hydroxylated MgO(111), with 13.1 bridging OH per nm², recoil ejection of OH from the surface, OH with 3 O-Mg bonds to the surface given 6.9 eV of translational energy straight out along the normal, its O starting 0.96 Å under the highest atom, single run in a 0.91 nm² cell at 0 K by r²SCAN molecular dynamics (remark: the fragment may still share charge with the slab where its flight was stopped) → Ek of OH normal to the surface (t = 54.31 fs) 2.20 eV